First-principles data

At the r²SCAN molecular dynamics level, one impact of a neutral 35 eV Ar atom on bare monoclinic HfO2(-111) (incident along the normal, on a line that passes 0.80 Å from O 1.2 Å below the top and 1.59 Å from Hf 1.2 Å below the top, slab at 0 K) (remark: one trajectory, not a mean) shows a max. Ar depth relative to the highest host atom (positive below, negative above) of 1.17 Å, a smallest projectile–Hf internuclear distance during the collision of 1.77 Å, a smallest projectile–O internuclear distance during the collision of 1.62 Å, a maximum O recoil energy in the slab of 10.39 eV and a maximum Hf recoil energy in the slab of 4.24 eV. At the r²SCAN+rVV10 level, monoclinic (P21/c) Hf0.5Zr0.5O2 with Ga on 6.25% of the cation sites and F on 3.12% of the anion sites (stress-free, one quasi-random Hf15Zr15Ga2O62F2 cell) (remark: not checked against measurements) shows a theoretical energy gap (counting any defect levels) of 4.3 eV. According to LAK + Landauer transport, the hcp Ru(0001) / 11 atomic planes of Ta-terminated WC-type TaN(0001) / hcp Ru(0001) junction (layers given from bottom to top, coincidence supercell of 16:13:16 surface cells, strain ≤ 1.4%, close-packed directions rotated by 14° then 14° from one crystal to the next) (remark: the same calculation in r2SCAN missed its lab check on sharp joins of pure metals; an idealized interface; tunneling, so only an order of magnitude) has a resistance-area product of 65.7 fΩ m², a mean electron reflectivity of 99.1 % and a Landauer conductance per unit cross-sectional area of 0.01509 ×10¹⁵ S/m². At the HSE06 + Boltzmann transport with a constant mean free path level, Ge1 N1 V3 (Cmcm, no. 63) (geometry optimized at the r²SCAN level, axis convention a < c < b) (remark: the same calculation in r2SCAN missed its lab check; a lower, magnetic state may exist; a component's sign depends on the scattering that is assumed) shows a normal Hall coefficient at 295 K (low field along a, negative for n-type conduction) of 0.092 ×10⁻¹⁰ m³/C, an ordinary R_H at 295 K (H ∥ b, low-field limit, negative if electron-like) of -0.630 ×10⁻¹⁰ m³/C, a R_H (ordinary, B → 0, B ∥ c, T = 295 K, negative if electron-like) of -5.79 ×10⁻¹⁰ m³/C and an orientation-averaged normal Hall coefficient at 295 K (low field, negative for n-type conduction) of -2.11 ×10⁻¹⁰ m³/C.